Simulation summary

ordered K$_{1.5}$Na$_{0.5}$MoO$_4$ (C2/c, No. 15) | r2SCAN meta-GGA | highest phonon frequency 937 cm-1 | mean phonon frequency 311 cm-1 | Debye temperature of the mean phonon frequency 596 K | widest phonon gap 450 cm-1 | zero point energy 57.8 meV/atom | isochoric specific heat at 298 K 0.607 J/(g K)
Ba$_2$Zn$_2$Bi$_2$O (P6$_3$/mmc, No. 194) | r2SCAN+rVV10 (remark: may be too low, without LO-TO splitting) | highest phonon frequency 536 cm-1
Cs$_2$SnI$_6$ (Fm$\bar{3}$m, No. 225) | r2SCAN+rVV10 (remark: may be too low, without LO-TO splitting) | highest phonon frequency 178 cm-1
dolomite-type BaTi(BO$_3$)$_2$ (R$\bar{3}$, No. 148) | r2SCAN meta-GGA | highest phonon frequency 1407 cm-1 | highest longitudinal phonon frequency at gamma 1404 cm-1 | mean phonon frequency 507 cm-1 | Debye temperature of the mean phonon frequency 972 K | widest phonon gap 235 cm-1 | zero point energy 94.2 meV/atom
La$_3$SbN$_2$ (Pmmn, No. 59) | r2SCAN meta-GGA (remark: may be too low, without LO-TO splitting) | highest phonon frequency 513 cm-1
InSnVF$_6$ (P1, No. 1) | r2SCAN+U+rVV10 | highest phonon frequency 597 cm-1 | highest longitudinal phonon frequency at gamma 597 cm-1 | mean phonon frequency 229 cm-1 | Debye temperature of the mean phonon frequency 439 K | widest phonon gap 27 cm-1 | zero point energy 42.6 meV/atom
ZnAlCrO$_4$ (Imma, No. 74) | r2SCAN+U | highest phonon frequency 754 cm-1 | highest longitudinal phonon frequency at gamma 747 cm-1 | mean phonon frequency 428 cm-1 | Debye temperature of the mean phonon frequency 821 K | widest phonon gap 0 cm-1 | zero point energy 79.6 meV/atom
Ba$_2$BeP$_2$ (Ibam, No. 72) | r2SCAN+rVV10 | highest phonon frequency 455 cm-1 | highest longitudinal phonon frequency at gamma 454 cm-1 | mean phonon frequency 199 cm-1 | Debye temperature of the mean phonon frequency 382 K | widest phonon gap 89 cm-1 | zero point energy 37.1 meV/atom
LiSrNiF$_6$ (P$\bar{3}$1c, No. 163) | r2SCAN+U | highest phonon frequency 579 cm-1 | mean phonon frequency 270 cm-1 | Debye temperature of the mean phonon frequency 518 K | widest phonon gap 18 cm-1 | zero point energy 50.2 meV/atom | isochoric specific heat at 298 K 0.713 J/(g K)
CsMnP (P4/nmm, No. 129) | r2SCAN+rVV10 | highest phonon frequency 319 cm-1 | mean phonon frequency 159 cm-1 | Debye temperature of the mean phonon frequency 305 K | widest phonon gap 65 cm-1 | zero point energy 29.6 meV/atom | isochoric specific heat at 298 K 0.322 J/(g K)
BiCoRuO$_6$ (P312, No. 149) | r2SCAN+U (remark: may be too low, without LO-TO splitting) | highest phonon frequency 650 cm-1
VRh$_3$ (Pm$\bar{3}$m, No. 221) | r2SCAN meta-GGA | highest phonon frequency 286 cm-1 | mean phonon frequency 178 cm-1 | Debye temperature of the mean phonon frequency 342 K | widest phonon gap 0 cm-1 | zero point energy 33.1 meV/atom | isochoric specific heat at 298 K 0.260 J/(g K)
AgMnTeO$_6$ (P$\bar{3}$1c, No. 163) | r2SCAN meta-GGA (remark: has imaginary modes; may be too low, without LO-TO splitting) | highest phonon frequency 686 cm-1
thiospinel Ni2CoS4 (Fd-3m) | r2SCAN meta-GGA | highest phonon frequency 387 cm-1 | mean phonon frequency 246 cm-1 | Debye temperature of the mean phonon frequency 472 K | widest phonon gap 0 cm-1 | zero point energy 45.8 meV/atom | isochoric specific heat at 298 K 0.505 J/(g K)
TlSrVO4 (P212121) | r2SCAN meta-GGA | highest phonon frequency 893 cm-1 | highest longitudinal phonon frequency at gamma 893 cm-1 | mean phonon frequency 307 cm-1 | Debye temperature of the mean phonon frequency 588 K | widest phonon gap 367 cm-1 | zero point energy 57.0 meV/atom
PdGeTeS$_2$ (C2/m, No. 12) | r2SCAN+rVV10 | highest phonon frequency 415 cm-1 | highest longitudinal phonon frequency at gamma 415 cm-1 | mean phonon frequency 193 cm-1 | Debye temperature of the mean phonon frequency 371 K | widest phonon gap 44 cm-1 | zero point energy 35.9 meV/atom
CdAsP (I2$_1$2$_1$2$_1$, No. 24) | r2SCAN meta-GGA | highest phonon frequency 378 cm-1 | mean phonon frequency 183 cm-1 | Debye temperature of the mean phonon frequency 352 K | widest phonon gap 65 cm-1 | zero point energy 34.1 meV/atom | isochoric specific heat at 298 K 0.315 J/(g K)
LaBeH$_5$ (Imm2, No. 44) | r2SCAN meta-GGA (remark: has imaginary modes; may be too low, without LO-TO splitting) | highest phonon frequency 1559 cm-1
Bi$_2$PdO$_4$ (P4/ncc, No. 130) | r2SCAN meta-GGA (remark: may be too low, without LO-TO splitting) | highest phonon frequency 604 cm-1
Fe(SeO$_3$)F (P2$_1$/c, No. 14) | r2SCAN+U | highest phonon frequency 864 cm-1 | highest longitudinal phonon frequency at gamma 854 cm-1 | mean phonon frequency 354 cm-1 | Debye temperature of the mean phonon frequency 678 K | widest phonon gap 29 cm-1 | zero point energy 65.8 meV/atom
AlMnY3S7 (P6_3) | r2SCAN meta-GGA | highest phonon frequency 495 cm-1 | highest longitudinal phonon frequency at gamma 494 cm-1 | mean phonon frequency 214 cm-1 | Debye temperature of the mean phonon frequency 411 K | widest phonon gap 67 cm-1 | zero point energy 39.8 meV/atom
MnGe$_2$Te$_4$ (R$\bar{3}$m, No. 166) | r2SCAN+rVV10 | highest phonon frequency 216 cm-1 | mean phonon frequency 115 cm-1 | Debye temperature of the mean phonon frequency 221 K | widest phonon gap 29 cm-1 | zero point energy 21.4 meV/atom | isochoric specific heat at 298 K 0.238 J/(g K)
Fr2NaCmBr6 (Fm-3m) | r2SCAN+rVV10 | highest phonon frequency 210 cm-1 | highest longitudinal phonon frequency at gamma 207 cm-1 | mean phonon frequency 82 cm-1 | Debye temperature of the mean phonon frequency 157 K | widest phonon gap 54 cm-1 | zero point energy 15.2 meV/atom
LaBiAl$_2$O$_6$ (Imm2, No. 44) | r2SCAN meta-GGA | highest phonon frequency 769 cm-1 | highest longitudinal phonon frequency at gamma 769 cm-1 | mean phonon frequency 366 cm-1 | Debye temperature of the mean phonon frequency 702 K | widest phonon gap 0 cm-1 | zero point energy 68.0 meV/atom
Rb$_4$Ca$_3$H$_{10}$ (I4/mmm, No. 139) | r2SCAN meta-GGA | highest phonon frequency 1323 cm-1 | mean phonon frequency 459 cm-1 | Debye temperature of the mean phonon frequency 881 K | widest phonon gap 163 cm-1 | zero point energy 85.4 meV/atom | isochoric specific heat at 298 K 0.607 J/(g K)
CuTaF$_6$ (R$\bar{3}$, No. 148) | r2SCAN meta-GGA | highest phonon frequency 644 cm-1 | mean phonon frequency 254 cm-1 | Debye temperature of the mean phonon frequency 488 K | widest phonon gap 232 cm-1 | zero point energy 47.3 meV/atom | isochoric specific heat at 298 K 0.472 J/(g K)
ZrTe$_4$ (P4/mcc, No. 124) | r2SCAN+rVV10 | highest phonon frequency 222 cm-1 | mean phonon frequency 115 cm-1 | Debye temperature of the mean phonon frequency 221 K | widest phonon gap 0 cm-1 | zero point energy 21.4 meV/atom | isochoric specific heat at 298 K 0.201 J/(g K)
GdTa$_3$O$_9$ (C2/m, No. 12) | r2SCAN meta-GGA | highest phonon frequency 940 cm-1 | highest longitudinal phonon frequency at gamma 940 cm-1 | mean phonon frequency 369 cm-1 | Debye temperature of the mean phonon frequency 708 K | widest phonon gap 0 cm-1 | zero point energy 68.7 meV/atom
Mn$_3$SiO$_4$F$_2$ (Pnma, No. 62) | r2SCAN+U | highest phonon frequency 1005 cm-1 | highest longitudinal phonon frequency at gamma 1005 cm-1 | mean phonon frequency 355 cm-1 | Debye temperature of the mean phonon frequency 681 K | widest phonon gap 233 cm-1 | zero point energy 66.0 meV/atom
CsCl-type IrGa (Pm-3m) | r2SCAN meta-GGA | highest phonon frequency 255 cm-1 | mean phonon frequency 149 cm-1 | Debye temperature of the mean phonon frequency 287 K | widest phonon gap 0 cm-1 | zero point energy 27.8 meV/atom | isochoric specific heat at 298 K 0.182 J/(g K)
Co$_4$MnS$_8$ (C2/m, No. 12) | r2SCAN meta-GGA | highest phonon frequency 372 cm-1 | mean phonon frequency 251 cm-1 | Debye temperature of the mean phonon frequency 482 K | widest phonon gap 0 cm-1 | zero point energy 46.8 meV/atom | isochoric specific heat at 298 K 0.519 J/(g K)
InSe2O5F (C2221) | r2SCAN meta-GGA | highest phonon frequency 906 cm-1 | highest longitudinal phonon frequency at gamma 906 cm-1 | mean phonon frequency 341 cm-1 | Debye temperature of the mean phonon frequency 655 K | widest phonon gap 101 cm-1 | zero point energy 63.5 meV/atom